Task: estimate the HSE06 result for BeHg₂SSe₂ (P3m1, no. 156) (remark: doubtful: it includes the strain energy of another functional's geometry).
Answer: formation energy -0.08 eV per atom

Task: estimate the PBEsol result for Fe₂In₃ (P3̄m1, no. 164).
Answer: volume 18.2 Å³ per atom

Q: What does rev-vdW-DF2 give for Ti₅SSe₅Te₄ (P3m1, no. 156)?
A: The density of states within about 0.4 eV of the Fermi level is 0.512 states/eV per atom.

Q: What does PET-OMat-S (machine-learned potential) give for Fe2PtMn3Ni2 (R3m)?
A: The lowest optical phonon at the zone centre (negative if imaginary) is 42.18 cm⁻¹.

Task: estimate the SevenNet-0 (machine-learned potential) result for Ag₂Ge₄O₉ (Pca2₁, no. 29).
Answer: formation energy -1.29 eV per atom

Q: What does SevenNet-l3i5 (machine-learned potential) give for Ta₂V₂Cr₇FeMo₄ (I4̄2m, no. 121)?
A: The formation energy is -0.06 eV per atom.

Q: What does r²SCAN+rVV10 give for SiH₄ (C2/c, no. 15)?
A: The calculated smallest direct gap is 7.116 eV.

Task: estimate the mBEEF result for inverse Heusler Ti₂FeGa (F4̄3m, no. 216).
Answer: volume 13.8 Å³ per atom